Calculated properties

## gaseous PtI4, name: platinum tetraiodide
ωB97M-V//ωB97X-D3(BJ) results
remark: not checked against measurements; probably a little low, as the bonds to iodine come out too short
E(neutral) − E(anion) with both at the neutral equilibrium geometry: 4.27 eV
E(neutral) − E(anion) at the anion's equilibrium geometry: 4.51 eV

## gaseous CoOBr2, name: dibromooxocobalt
ωB97M-V//ωB97X-D3(BJ) results
remark: not checked against measurements
E(neutral) − E(anion) with both at the neutral equilibrium geometry: 4.12 eV

## gaseous HfO, name: hafnium monoxide
B2GP-PLYP-D3(BJ)//ωB97X-D3(BJ) results
remark: not checked against measurements; includes a large, rough spin-orbit shift
E(neutral) − E(anion) with both at the neutral equilibrium geometry: 0.37 eV
adiabatic electron affinity (EA_a): 0.46 eV
E(neutral) − E(anion) at the anion's equilibrium geometry: 0.52 eV

## gaseous GeOI, name: iodooxogermanium
B2GP-PLYP-D3(BJ)//ωB97X-D3(BJ) results
remark: not checked against measurements; probably a little low, as the bonds to iodine come out too short
E(neutral) − E(anion) with both at the neutral equilibrium geometry: 3.14 eV
E(neutral) − E(anion) at the anion's equilibrium geometry: 3.97 eV